Calculated properties

According to r²SCAN+rVV10 shifted to the HSE06 gap, MgScInI6 [P312] has a refractive index at 589 nm (across c) of 2.40 and a refractive index at 589 nm (along c) of 2.44.